Simulation summary

With r²SCAN+rVV10//rev-vdW-DF2, we obtain for the elementary step CH<sub>3</sub>CH<sub>2</sub>OH* → CH<sub>2</sub>CH<sub>2</sub>OH* + H* on Br-covered Mo(110) with 5.3 preadsorbed Br atoms per nm² (1.12 nm² cell) (remark: not checked against measurements; the layer rearranges into a higher form than its reference, and a lower one may exist) a reaction energy at infinite separation of the adsorbed species of -0.11 eV.